First-principles data

Task: estimate the a collision-limit estimate on ωB97M-V//PBE0-D3(BJ) result for the gas-phase reaction As(SH)3 → As(SH)2 + SH (remark: not checked against measurements).
Answer: log10 of an upper bound on the high-pressure rate constant in s⁻¹ (200 °C) -8.1, log10 of an upper bound on the high-pressure rate constant in s⁻¹ (300 °C) -3.6 and log10 of an upper bound on the high-pressure rate constant in s⁻¹ (400 °C) -0.4

Task: estimate the PBE0-D3(BJ) on r²SCAN+rVV10 geometries result for the reaction Si-CH3 + NH3 → Si-NH2 + CH4 of one molecule with one Si-CH3 bond in organosilicate glass (SiCOH) with one methyl group to three Si (modelled as Si30C10O55H30) (at one 1.83 Å bond picked for a low product, with the attacked Si bonded to 3 O and 1 C, and the leaving C to 3 H and 1 Si at angles of 109°, 112° and 113° to the bond) (remark: the same calculation in r2SCAN+rVV10 missed its lab check on reaction energies; the glass is a bond-switching model).
Answer: reaction energy (from the free gas and the empty glass, with the by-product removed to the gas, negative if favourable) -0.79 eV

Task: estimate the HSE06 result for a single N-for-O substitution in an amorphous oxide with cation composition In:Ga:Zn = 1:4:1 (on a threefold O site with Ga (1.82, 1.83 Å) and Zn (2.02 Å) neighbors in the defect-free host, Fermi energy at the conduction band edge, with respect to ½N2 and ½O2) (remark: a learned potential made the glass; not checked against measurements, and a related check on crystals missed; one site in one model; includes a lasting rearrangement of the glass).
Answer: formation energy (charge +1) 5.61 eV

Task: estimate the rev-vdW-DF2//r²SCAN+rVV10 result for the ligand transfer F* + SiHCl(CH3)2 → H* + SiFCl(CH3)2, which hands H to a top Zn atom (originally bonded to 4 F and 1 O) on fluorinated hexagonal wurtzite (P6_3mc) ZnO(10-10) with 11.9 F/nm² (surface unit cell of 1.34 nm²) (remark: not checked against measurements; the surface is metastable, as it has a lower form).
Answer: adsorption energy before reaction (negative if bound) -0.45 eV and reaction energy (from the separated reactants to the separated products, in the surface's lowest form found) -0.46 eV

Q: What does r²SCAN+rVV10 give for single Cd atom on freestanding pristine monolayer 1T-PtSe2 (remark: not checked against measurements)?
A: The barrier to pass through the sheet from where it lands is 2.11 eV.

Q: What does scalar-relativistic ωB97M-V give for the fluorine–ruthenium neutral-atom pair in isolation (head-on impact, CM-frame energies, lowest electronic state obtained) (remark: not checked against measurements)?
A: The distance of closest approach (at 1000 eV) is 0.4613 Å and the distance of closest approach (at 3000 eV) is 0.3014 Å.

Task: estimate the TASK on r²SCAN geometries result for ZnO:Sn (P63mc, [Sn] = 1.2×10²¹ cm⁻³, 2.78% of Zn sites) (periodic charge-neutral doping, pristine r2SCAN lattice constants, SOC not included) (remark: not checked against measurements).
Answer: calculated mean energy of the impurity band in the gap (above the valence band edge) 1.89 eV, calculated bottom of the impurity band in the gap (above the valence band edge) 1.39 eV, calculated top of the impurity band in the gap (above the valence band edge) 2.01 eV, filling of the impurity band in the gap 100 %, share on Sn of the impurity band in the gap 24 % and share on Sn's neighbors of the impurity band in the gap 47 %

Q: What does PBEsol (partly with r²SCAN force constants) + T-matrix and Boltzmann transport give for H_i in zincblende BN (defects of charge +1 at 1 × 10²⁰ cm⁻³, no scattering by free electrons or holes) (remark: the same calculation in r2SCAN missed its lab check on dopants that give free carriers; the defect's scattering is probably a little low; from a small supercell, whose images affect the defect strongly; rough, as an atom is too loosely held to be harmonic)?
A: The reduction of the lattice thermal conductivity at 300 K is 46 % and the added thermal resistivity at 300 K is 0.98 m K/kW.